Formula	Space group	System	Method	Nearest-neighbor distance averaged over all atoms [angstrom]	Distance between the top and bottom atomic planes of the slab [angstrom]	Shortest interatomic distance [angstrom]
(010)-oriented Ba2Sn surface	Pnma, No. 62	film thickness 5.7 Å	GGA-PBE	3.420	3.280	3.420